{"compound": "NbBa5N5", "space_group": "Pbcm, no. 57", "method": "DFT-r2SCAN", "bulk modulus B_0 [GPa]": 66}